α-cristobalite SiO2(101) with 4.9 single silanols per nm², band of the antisymmetric N-H stretch of NH2 bonded to Hf and N (one mode per cell) at the reacting site after the step O-HfCl3* + N2H4 → O-HfCl2(NHNH2)* + HCl (earlier: HfCl4 binds at O-H and loses Cl as HCl), 1.6 nm² cell by rev-vdW-DF2 (remark: the product may have lower forms) -> mean length of the bonds involved in the stretch 1.025 angstrom
otherwise H-covered Si(110), band of the Si-H stretch of SiH2 bonded to Cl and Si (2 modes per cell) at the reacting site before the step SiH2Cl* → SiH* + HCl(g) (at two bonded surface atoms (Si-SiH2Cl and Si-H)), 1.3 nm² cell by r2SCAN+rVV10 -> mean length of the bonds involved in the stretch 1.481 angstrom, interatomic force constant along the bond axis, from the Cartesian Hessian 17.0 eV/Å²